First-principles data

[r2SCAN+rVV10] AuSiTe (space group Pnma): imaginary dielectric function ε_2 (interband only) at 3 eV = 10, imaginary dielectric function ε_2 (interband only) at 5 eV = 9.7
[DFT-r2SCAN] Fe3S4 (space group P-1): plasma frequency = 1.29 eV, root-mean-square Fermi velocity = 1.92 ×10⁵ m/s, ρ_0 × λ = 65.0 ×10⁻¹⁶ Ω m², lowest plasma frequency ω_p = 0.74 eV, ω_p,max = 1.83 eV, ρλ product along the best axis = 40.4 ×10⁻¹⁶ Ω m²
[r2SCAN+rVV10] AgInS2 (space group Pmn21): plasma frequency = 0.51 eV, root-mean-square Fermi velocity = 2.61 ×10⁵ m/s, ρ_0 × λ = 579 ×10⁻¹⁶ Ω m², lowest plasma frequency ω_p = 0.34 eV, ω_p,max = 0.67 eV, ρλ product along the best axis = 297 ×10⁻¹⁶ Ω m²
[DFT-HSE06] K2UW2O10 (space group Pnma): calculated smallest valence-to-conduction band separation at the same k-point = 4.08 eV, calculated E_g (with SOC) = 3.79 eV, calculated minimum direct band gap with spin-orbit coupling = 3.85 eV